Simulation summary

crystal & space group & system & theory & average DOS within approximately ±0.4 eV of the Fermi level [states/eV per atom] \\
\hline
Nb$_{4}$Rh & R$\bar{3}$m & neutral rhodium vacancy (VRh), 35-atom simulation cell & r²SCAN & 0.879 \\